First-principles data

## hexagonal lanthanum oxide, substitutional carbon impurity at the lanthanum site, charge +3, spin 1, about C1 symmetry, nucleus: O with 4 La at 2.34 to 2.43 Å, 6.4 Å from the atom with the most spin
HSE06 results
remark: a lower, rearranged state exists; not fully relaxed
smallest-magnitude principal value of the ¹⁷O hyperfine tensor: 0.47 MHz
oxygen-17 hyperfine interaction tensor eigenvalue with the middle absolute value: 0.51 MHz
largest-magnitude principal value of the ¹⁷O hyperfine tensor: -8.12 MHz
core-polarization contribution to the ¹⁷O isotropic hyperfine coupling constant: 2.36 MHz

## outward diffusion of C at the Ru(0001) surface, 1.7 C atoms/nm², from its most stable site 2.15 to 4.3 Å deep to that up to 2.15 Å deep
rev-vdW-DF2 results
zero-point-exclusive overall barrier height: 1.98 eV
change in the energy barrier on including zero-point energy: 0 eV
pre-exponential factor at 300 °C: 7.1e+12 s⁻¹

## gas-phase dissociation GaMeBr → GaBr + CH3
r2SCAN-D4//ωB97X-D3(BJ) results
remark: not checked against measurements
bond dissociation energy at 0 K: 0.89 eV

## electron-impact cracking of TaCl2Br2 gas to TaCl2Br⁺ + Br + 2e⁻
PBE0-D3(BJ)//ωB97X-D3(BJ) results
remark: not checked against measurements
0 K thermochemical threshold energy: 11.21 eV

## wurtzite Al0.75Sc0.25N doped with 33.3% Ga on the cation sites, cell and ions relaxed to zero stress, one Al20Ga16Sc12N48 SQS cell, single ferroelectric domain
HSE06 results
remark: not checked against measurements
stress-form piezoelectric constant (e33): 1.82 C/m²
stress-form piezoelectric constant (e31): -0.61 C/m²
stress-form piezoelectric constant (e15): -0.27 C/m²
e31,eff of a substrate-clamped thin film: -1.45 C/m²

## one more CO adsorbate on a Mo(110) slab preloaded with 10.7 CO per nm², surface cell area 1.12 nm²
rev-vdW-DF2 results
q_ads (Bader): -0.42 e
ΔΦ_ads: 0.12 eV
ω_max of the adsorbate (harmonic): 1887 1/cm

## diamond cubic Si [Fd-3m], Au on Si's site next to C on Si's site, net spin 0 μB at charge +1 and 1 μB at charge 0
r2SCAN results
remark: such values missed their lab check
luminescence band width at 0 K for capture of an electron by the defect with charge +1: 0.05 eV

## the gas-phase dissociative ionization e⁻ + TiF → Ti + F⁺ + 2 e⁻
r2SCAN-D4//ωB97X-D3(BJ) results
remark: not checked against measurements; a ground state's spin is unsure
0 K thermochemical threshold energy: 24.09 eV

## α-alumina [R-3c, rhombohedral], substitutional ruthenium impurity at the aluminum site, net magnetization 0 μB (q = -1), 1 μB (q = -2)
r2SCAN results
remark: one charge is never the lowest (negative U)
generalised configuration coordinate offset ΔQ between the -1 and -2 charge states: 1.73 amu^½ Å
largest atomic displacement between the -1 and -2 charge states: 0.24 Å

## alpha-quartz silica [P3_221, trigonal], potassium–carbon complex (K_i–C_O), charge 0, C1 symmetry, local vibrational mode: the 2nd highest of 2, in a phonon gap
r2SCAN results
remark: its lab check passed, but had no case like this; may lie within the host's longitudinal optical band
change in harmonic wavenumber when the defect's carbon-12 atom is replaced by carbon-13: -23.1 1/cm
change in harmonic wavenumber when one silicon-28 atom 1.84 Å from the defect's carbon is replaced by silicon-30: -4.2 1/cm

## HF adsorbed on bare NiO(100), coverage 0.73 per nm², reacted: split into F (on Ni) and H (on O), 1 F-H bond opened
RPBE-D3//r2SCAN+rVV10 results
remark: not checked against measurements; no Hubbard U; other products may be lower
reactive adsorption energy from the gas (negative if exothermic): -0.49 eV

## Sn–Cs pair (neutral atoms, isolated), state: lowest found, energy reference: free atoms
scalar-relativistic CCSD(T) results
remark: not checked against measurements
interaction energy at a separation of 1.6 Å: 35.32 eV
interaction energy at a separation of 1.8 Å: 17.88 eV
interaction energy at a separation of 2 Å: 8.955 eV
interaction energy at a separation of 2.2 Å: 4.364 eV
interaction energy at a separation of 2.4 Å: 1.987 eV
interaction energy at a separation of 2.6 Å: 0.686 eV

## CH3CH2CH3(ads) → CH3CH2CH2(ads) + H(ads) on Si-terminated tetragonal WSi2(112)
RPBE//rev-vdW-DF2 results
energy of the activated complex relative to the reactant in the gas phase: 1.79 eV

## gaseous AlHBr2, name: dibromohydridoaluminium
ωB97X-D3(BJ) results
Hirshfeld charge q(Al): 0.47 e
Hirshfeld charge q(H): -0.13 e
charge on each bromine atom by Hirshfeld partitioning: -0.17 e

## Sc-doped tetragonal (P42/nmc) ZrO2 with Sc on 6.25% of cation sites and compensating vacancies on 1.56% of O sites, fully relaxed, single Zr30Sc2O63 SQS
r2SCAN+rVV10 results
remark: not checked against measurements
one third of the trace of the optical dielectric tensor: 5.07

## Si4O5N2 (amorphous), one N2 molecule
r2SCAN on r2SCAN+rVV10 geometries results
remark: not checked against measurements; a learned potential made the glass
median of ETS − E_gas for permeation over 5 cells (TS: highest point of the easiest path through the glass, gas: free-gas reference state): 2.02 eV
median percolation barrier for diffusion through 5 glass cells, each measured from its deepest site: 2.05 eV

## reaction 11 NiSi2(s) + NiCp2(g) → 12 NiSi(s) + 10 SiC(s) + 5 H2(g)
r2SCAN+rVV10//rev-vdW-DF2 results
remark: this method missed its lab check, putting depositions too far uphill
reaction energy without zero-point or thermal corrections: -8.64 eV
free energy of reaction, ΔGr, at 200 °C and a partial pressure of 1 bar for each gas: -10.99 eV
free energy of reaction, ΔGr, at 300 °C and a partial pressure of 1 bar for each gas: -11.25 eV
free energy of reaction, ΔGr, at 400 °C and a partial pressure of 1 bar for each gas: -11.52 eV

## zinc-blende gallium phosphide [F-43m, cubic], phosphorus–gallium divacancy (V_P–V_Ga), charge +1, spin 1/2, about Cs symmetry, nucleus: Ga with 4 P at 2.31 to 2.41 Å, 4.48 Å from the atom with the most spin, mean of 2 alike
r2SCAN on HSE06 geometries results
integrated spin magnetization in the atom's Voronoi volume: -0.001 electrons

## a-InGaZnO4, O atom (bonded to 1 Ga and 2 Zn; 3.23 Å from the defect) at interstitial H (charge -1; as a hydroxyl; nearest metals Zn at 2.3 Å, Ga at 2.3 Å, Ga at 2.5 Å, Ga at 2.6 Å and Zn at 2.9 Å)
r2SCAN results
remark: such values missed their lab check; a learned potential made the glass; it may ionize in a larger cell; metals trap two of the electrons, and in HSE06 such forms are almost never as stable as charge +1
oxygen-17 quadrupolar coupling C_Q: 4.41 MHz
quadrupolar asymmetry parameter ηQ: 0.45

## the gas-phase dissociation BMe3(NH3) → BMe2(NH3) + CH3
ωB97M-V//ωB97X-D3(BJ) results
remark: not checked against measurements
bond dissociation energy at 0 K: 4.21 eV

## gas-phase negative ion formation via e⁻ + SOF2 → SOF + F⁻
B2GP-PLYP-D3(BJ)//ωB97X-D3(BJ) results
remark: not checked against measurements
0 K thermochemical threshold energy: 0.52 eV

## Cu (111), bare, reaction RuO4 → RuO3* + O* at a full inhibitor layer of pivalic acid (bound by tBuCOOH → C5H9O2* + ½ H2; 3.4 per nm²), less one molecule per cell,, supercell area 1.48 nm², p_gas = 10 Pa
transition-state theory on r2SCAN+rVV10 results
remark: not checked against measurements; the inhibitors move aside, over an unknown barrier; the product can fall back, so it assumes a further step that takes 1 s; with estimated vibrations
log10 of the site-normalised net rate (s⁻¹) at 150 °C, parallel reactions not considered: -7.6
log10 of the site-normalised net rate (s⁻¹) at 250 °C, parallel reactions not considered: -6.0
log10 of the site-normalised net rate (s⁻¹) at 350 °C, parallel reactions not considered: -4.9

## amorphous oxide with a metal composition of In:Ga:Zn = 5:1:6, O atom (bonded to 2 In and 1 Zn; 2.70 Å from the defect) at an O vacancy holding one H (charge +1; as H on metal; the missing O was bonded to 1 In, 1 Ga and 1 Zn; nearest metals Ga at 1.8 Å, Zn at 2.0 Å, In at 2.5 Å, Zn at 3.3 Å and In at 3.8 Å)
r2SCAN results
remark: such values missed their lab check; a learned potential made the glass
oxygen-17 quadrupolar coupling C_Q: 5.46 MHz
quadrupolar asymmetry parameter ηQ: 0.28

## GeO2 (amorphous), reaction Ge-O + H2 → Ge-H + H-O of one molecule with one Ge-O bond, at one 1.77 Å bond picked for a low transition state and for a low product, with the attacked Ge bonded to 4 O, and the leaving O to 2 Ge at an angle of 114° to the bond, before the molecule comes
r2SCAN+rVV10 results
remark: a learned potential made the glass
Bader effective charge of the Ge being attacked: 2.50 e
Bader charge q(O) of the leaving atom: -1.21 e